First-principles data

compound & symmetry & case & method & remark & result \\
\hline
hexagonal FrMnBr3 & P63/mmc & S_Br, on 1 of 18 sublattice sites & PBEsol & not the ground state & energy of substitution 1.34 eV \\
CaFeNiAs2 & - & (100) film, about 8 Å thick & r²SCAN & not the ground state & near-Fermi-level density of states (DOS, window half-width ≈ 0.2 eV) 0.395 states/eV per atom; spin polarization around the Fermi energy 24.52 %; largest local magnetic moment (spin contribution) 2.765 μ_B \\
orthorhombic ZrPtPd2(0 0 1) & Cmcm & 9.2-Å-thick slab & PBEsol & - & near-Fermi-level density of states (DOS, window half-width ≈ 0.2 eV) 0.324 states/eV per atom \\
rhombohedral KBiSeTe(11-20) & R3m & 8.7-Å-thick slab & HSE06 & - & theoretical band gap 2.23 eV \\
tetragonal ScRhAu2 & I-4m2 & - & PBEsol & - & near-Fermi-level density of states (DOS, window half-width ≈ 0.4 eV) 0.478 states/eV per atom \\
CuC3NH4I & - & neutral N_C (next to 1 H) in a sheet, 40-atom host supercell & r²SCAN & - & theoretical largest spacing between adjacent energy levels near the Fermi level 0.977 eV; theoretical highest occupied to lowest unoccupied eigenvalue gap 0.977 eV \\
cubic PdSe2 & Pa-3 & In_Pd, on 1 of 8 sublattice sites & HSE06 & - & theoretical highest occupied to lowest unoccupied eigenvalue gap 0.000 eV \\
triclinic Ba2Se3S & P1 & P_Se (site 2 of 3), on 1 of 18 sublattice sites & PBEsol & - & cell spin magnetic moment 1 μ_B; largest local magnetic moment (spin contribution) 0.256 μ_B \\
La2YIn3Te6 & C2/m & - & PET-OMat-S (machine-learned potential) & - & lowest q = 0 optical phonon frequency ν_opt (minus sign if imaginary) 40.87 cm^-1 \\
inverse Heusler Fe2CoAl(1 1 0) & - & 9.9-Å-thick slab & optB86b-vdW & - & work function Φ 4.93 eV \\
hexagonal AuInBi & P63mc & - & rev-vdW-DF2 & - & near-Fermi-level density of states (DOS, window half-width ≈ 0.2 eV) 0.450 states/eV per atom \\
orthorhombic RuB2 & - & Sb_Ru, Sb doping level: 12.5% & mTASK & - & near-Fermi-level density of states (DOS, window half-width ≈ 0.4 eV) 0.265 states/eV per atom \\
AgInBi & F-43m & (110) surface, 4.8 Å film & r²SCAN & - & surface energy σ 0.43 J/m² \\
Chevrel-phase YMo6S8 & - & neutral V_S (next to 4 Mo), 30-atom host supercell & LDA & - & near-Fermi-level density of states (DOS, window half-width ≈ 0.4 eV) 0.387 states/eV per atom \\
BaInGe & P3m1 & (11-20) surface, 6.8 Å film & mBEEF & - & work function Φ 3.26 eV \\
hexagonal RbScTe2(11-20) & P63/mmc & 6.4-Å-thick slab & HISS+SOC & - & electron affinity (EA) 2.62 eV \\